With r2SCAN+rVV10, we obtain for one H atom on free-standing monolayer h-BN with a 21.8° tilt boundary of pentagons and heptagons, with B-B bonds (the relaxed defect's two sides differ, and one is called the upper) (remark: barely checked against measurements) a BE at the most stable site (vs. gas-phase atom, positive if bound) of 1.52 eV, a formation energy at the deepest site with ½ H2 as reference of 0.81 eV and a change in adsorption energy from the pristine sheet to the deepest site, negative if more strongly bound of -1.45 eV.
With DFT (LDA), we obtain for an anatase TiO2 supercell of 16 formula units with 1 Ti replaced by Nd and 1 H added interstitially (most stable configuration found, fully relaxed cell) (remark: the same calculation in r2SCAN+rVV10 missed its lab check; the rutile cell is partly reconstructed; the rutile cell can't hold a distortion that may lower it; these methods wrongly put other TiO2 phases below rutile) an energy difference ΔE relative to the rutile structure of -19.9 meV per formula unit.
With rev-vdW-DF2, we obtain for C2H5 adsorbed on Ru(0001) precovered with 3.1 Me-amd per nm² (1.59 nm² cell, Me-amd: N,N'-dimethylacetamidinate) a net Bader charge of the adsorbate of -0.31 e, a ΔWF on adsorption of 0.08 eV and a highest-frequency harmonic mode of the adsorbate of 3014 cm-1.
With harmonic transition-state theory on rev-vdW-DF2, we obtain for the reaction Rh(CH2CHCH2)3* → Rh(CH2CHCH2)2(CH2CHCH)* + H* on Rh(211) precovered with 7.3 CO per nm² (1.78 nm² cell) (remark: this method missed its lab check on clean surfaces' barriers; an adsorbed state may be short-lived; the barrier may be too high, as the path starts above the reactants' lowest state; may be too fast, as any rise to the separated fragments isn't counted) a 200 °C forward rate constant, log10(k/s⁻¹) of 5.0, a 300 °C forward rate constant, log10(k/s⁻¹) of 6.3 and a 400 °C forward rate constant, log10(k/s⁻¹) of 7.2.
With DFT-r2SCAN, we obtain for the 54 Zn atoms in indium zinc oxide (amorphous, 1 In per 3 Zn) (melt-quench model no. 6, without defects) (remark: not checked against measurements; a learned potential made the glass) an average initial-state Zn 1s binding energy shift of the 49 atoms coordinated by 4 O, relative to the average over all Zn atoms of -0.04 eV and an average initial-state Zn 1s binding energy shift of the 3 atoms coordinated by 5 O, relative to the average over all Zn atoms of 0.06 eV.
With binary-encounter-Bethe (BEB) theory on G0W0 levels//ωB97X-D3(BJ), we obtain for gaseous HfHF2 (name: difluorohydridohafnium) (remark: not checked against measurements) a maximum total ionisation cross section by electron impact of 7.26 Å² and an electron kinetic energy at the ionisation cross-section peak (E_peak) of 88 eV.
Calculations on B migration by the interstitial mechanism in zinc-blende ZnS (space group F-43m) (path: the lowest for long-range travel, charge -1) with DFT-PBEsol (remark: a rival form or path lies close; not checked against measurements) yield a volume of migration, defined as +∂E_m/∂p of -0.6 Å3, a dE_m/dε for in-plane biaxial strain, (001) plane (ε > 0 in tension, min. over orientations) of -80 meV/%, a strain derivative of the migration barrier for biaxial strain in the (001) plane (tensile positive), maximum over orientations of 93 meV/%, a minimum strain derivative of the migration barrier over orientations, uniaxial stress along [110] (tensile strain positive) of -87 meV/% and a highest change in migration barrier per unit tensile strain over all orientations, uniaxial stress along [110] of 61 meV/%.
Calculations on an Mo atom inserted into amorphous As2Se3 (charge state 0, ground-state site in each structural model, averaged over models) with DFT-r2SCAN (remark: this method missed its lab check; a learned potential made the glass; the guest binds to a flaw of the glass in some cells) yield a d_min(Mo–X), X = any neighbouring atom of 2.28 Å.
With r2SCAN+rVV10//rev-vdW-DF2, we obtain for the elementary step Co(CO)3(NO)* → Co(CO)3* + NO* over the Si termination of CoSi2(111) in the presence of preadsorbed nitrogen (5.4 atoms/nm²) (periodic surface cell of 1.12 square nanometres) (remark: the same calculation in rev-vdW-DF2 missed its lab check on clean surfaces' barriers; the layer has a lower arrangement that the search missed; the barrier may be too high, as the path starts above the reactants' lowest state; the saddle has no imaginary mode on a rigid slab; the surface itself rearranges; the layer rearranges into a higher form than its reference, and a lower one may exist; may include a further rebuilding of the surface; the layer is metastable; the clean surface's value is doubtful; it binds differently on the clean surface) a change in apparent activation energy relative to the clean surface, both measured from the gas phase of -1.38 eV.
Calculations on hafnium replacing aluminum (HfAl) in tetragonal ordered AlSb0.5As0.5 (space group #115) (ordered alloy) with DFT-HSE06 (remark: this method missed its lab check on levels) yield an emission FWHM at 300 K for hole capture in charge state 0 of 0.22 eV.
Calculations on the gas-phase reaction Si(CH3)3(NHSi(CH3)3) + SiH3NHSiH3 → Si(CH3)3(N(SiH3)2) + Si(CH3)3(NH2) (second reactant: a molecular model of an imide bridge; surface modeled: silicon nitride) with ωB97M-V//ωB97X-D3(BJ) (remark: not checked against measurements) yield a Δ_rG(100 °C, 1 bar) of -5.7 kJ mol⁻¹, a Δ_rG(200 °C, 1 bar) of -7.1 kJ mol⁻¹, a Δ_rG(300 °C, 1 bar) of -8.6 kJ mol⁻¹ and a Δ_rG(400 °C, 1 bar) of -10.3 kJ mol⁻¹.
Calculations on the surface reaction CHCHCCHCCH_ads → CHCCHCCH_ads + CH_ads over Ir(100) with harmonic transition-state theory on optB88-vdW//rev-vdW-DF2 (remark: the same calculation in rev-vdW-DF2 missed its lab check on barriers) yield a 200 °C forward rate constant, log10(k/s⁻¹) of 1.5, a 300 °C forward rate constant, log10(k/s⁻¹) of 3.6, a 400 °C forward rate constant, log10(k/s⁻¹) of 5.0 and a log10 of the reverse rate constant in s⁻¹ at 300 °C, per site at unit coverages of 2.4.
Calculations on interstitial nitrogen (N_i) in 2H-aluminum nitride (spin magnetic moments of 2 and 1 μB in charge states +1 and 0, respectively) with HISS (remark: this method missed its lab check) yield an E(+1/0) - E_VBM of 2.67 eV and an E_CBM - E(+1/0) of 3.95 eV.
With optB86b-vdW on r2SCAN geometries, we obtain for Cr migration by the vacancy mechanism in NbSi2 (space group P6222) (on Nb's site, paired with a vacancy of Nb) a m_Cr at the TS of 0 μB.
With DFT-r2SCAN, we obtain for cubic SiC (silicon carbide) (space group #216) ([100] tensile test at a constant confining pressure of 8 GPa, other stresses relaxed, stress and strain measured from the hydrostatically compressed state) a lowest phonon frequency at 30% tensile strain (small-supercell wavevectors, translational modes excluded, negative if imaginary) of 5.31 THz.
With DFT-r2SCAN, we obtain for wz-GaN:Zn,Si with 16.7% Zn and 16.7% Si as percentages of all cation sites (film orientation (0001), biaxial strain 0%, one Ga32Zn8Si8N48 SQS, switching path: uniform, via layered hexagonal) (remark: not checked against measurements) a polarisation switching barrier of 557.2 meV per formula unit, an energy difference between the reversed and initial states at fixed dopant positions of 1.8 meV per formula unit and a ferroelectric polarization P_s along c, half of the total reversal 2P_s of 136.5 μC/cm2.
With LC-ωPBE-D3(BJ)/SMD//B3LYP-D4, we obtain for Si–O bond cleavage in Si(OH)3-OH by F⁻ in aqueous solution (no extra explicit H2O, [etchant] = 1 M, associative mechanism) (remark: this method missed its lab check; the change with temperature is unreliable; with so few waters the barrier may be far off) a common logarithm of the transition-state theory (TST) rate per bond per second in 1 molar etchant at 80 °C of 3.3.
Calculations on a Zn atom (bonded to 4 O; 2.90 Å from the defect) at interstitial H (charge -1; as a hydroxyl; nearest metals Ga at 2.3 Å, Zn at 2.4 Å, Ga at 2.5 Å, Ga at 2.5 Å and Zn at 2.7 Å) in gallium zinc oxide (amorphous, 2 Ga per 1 Zn) with DFT-r2SCAN (remark: not checked against measurements; a learned potential made the glass; metals trap two of the electrons; includes a lasting rearrangement of the glass; without the cell's charged background, about 0.2 eV higher per unit of positive charge; with the core hole its sign may differ) yield an initial-state Zn 1s core-level binding energy shift relative to the Zn average in the defect-free film of 0.21 eV and an initial-state Zn 1s core-level binding energy shift relative to the same atom in the defect-free structure of 0.39 eV.
With r2SCAN on HSE06 geometries, we obtain for a beryllium–lithium defect pair (BeGa–LiGa) in monoclinic gallia (charge -2, spin 1/2, on the Ga site with 4 O at a mean 1.84 Å and the Ga site with 6 O at a mean 2.00 Å, about C1 symmetry, nucleus: Ga with 4 O at 1.82 to 1.86 Å, 3.57 Å from the atom with the most spin) (remark: the isotropic part lacks core polarization; in a test radical the isotropic part was over 25% off the all-electron value) a ⁶⁹Ga isotropic hyperfine coupling of -11.9 MHz and a ⁶⁹Ga anisotropic hyperfine parameter b (A∥ = a + 2b) of 0.45 MHz.
With r2SCAN-D4//ωB97X-D3(BJ), we obtain for the gas-phase oxygen transfer Pt(acac)2 + N2O → PtO(acac)2 + N2 (acac: acetylacetonate) (remark: the same calculation in ωB97M-V missed its lab check on transition metals' reaction enthalpies) a Δ_rH(298 K) of 70.1 kJ mol⁻¹.
Calculations on an interstitial platinum atom (Pt_i) in zircon (ZrSiO4) with r2SCAN with HSE06 band edges (remark: a further charge may be stable; a lower state may be missing; a charge may not be stable; the carriers may be the host's own) yield a lowest stable defect charge state of -4 e.
Calculations on Ruddlesden-Popper Ca4Ti3O10 ((001) film at +2% biaxial strain, space group Pc, the ideal Ruddlesden-Popper cell's axes a ≤ b, single domain at 0 K and fixed strain) with DFT (LDA) (remark: the same calculation in r2SCAN+rVV10 missed its lab check; the Ruddlesden-Popper cell can't hold tilts that may lower it; the cell is polar, so this may be a frozen ferroelectric's response) yield a ⟨ε_s⟩ of 71.6, a zero-frequency dielectric constant for E ⊥ film plane of 28.7, an a-axis static dielectric constant of 93.1, a b-axis static k value of 93.1 and a static dielectric constant along c of 28.7.
Calculations on an O atom (bonded to 2 In and 1 Zn; to 2 In, 1 Ga and 1 Zn without the defect; 3.75 Å from the defect) at interstitial H (charge +1; as a hydroxyl; nearest metals Ga at 2.3 Å, In at 2.8 Å, Ga at 3.0 Å, Zn at 3.1 Å and Ga at 3.2 Å) in non-crystalline In–Ga–Zn oxide with [In]:[Ga]:[Zn] = 1:4:1 with DFT-r2SCAN (remark: not checked against measurements; a learned potential made the glass; includes a lasting rearrangement of the glass; without the cell's charged background, about 0.2 eV higher per unit of positive charge; with the core hole its sign may differ) yield an initial-state O 1s core-level binding energy shift relative to the O average in the defect-free film of -0.62 eV and an initial-state O 1s core-level binding energy shift relative to the same atom in the defect-free structure of -0.11 eV.
Calculations on polar orthorhombic (Pca21) HfO2 with Mg on 6.25% of the cation sites and Mo on 6.25% of the cation sites (stress-free, one quasi-random Hf28Mg2Mo2O64 cell, uniform polarization reversal through the tetragonal structure) with r2SCAN+rVV10 (remark: the tetragonal structure is distorted) yield an anion switching displacement relative to the cations (mean) of 0.558 Å and an average dynamical charge per anion along the switching path of -1.98 e.